{"formula": "Mg4Mn5(AsO4)6", "sg": "No. 14", "case": "element: Mg", "xc": "r2SCAN+U", "mean binding energy of the Mg [eV per atom]": 6.78, "mean voltage for removing all the Mg [V]": 3.39, "swelling with the Mg, against the emptied crystal [%]": 14.1, "energy above rivals with all the Mg removed [meV per atom]": 87, "mean voltage of taking out all its Mg [V]": 3.39}